DFT results

Task: estimate the r2SCAN+rVV10 result for SmPrNBr3 (C2/m).
Answer: mean Bader atomic volume of praseodymium 19.8 Å3, mean Bader atomic volume of samarium 17.8 Å3, mean Bader atomic volume of nitrogen 18.2 Å3 and mean Bader atomic volume of bromine 35.7 Å3

Task: estimate the r2SCAN+rVV10 result for AsTeSe2 (P1).
Answer: band-gap shift per unit pressure 48.2 meV/GPa, calculated band gap volume deformation potential -0.35 eV and K 7.3 GPa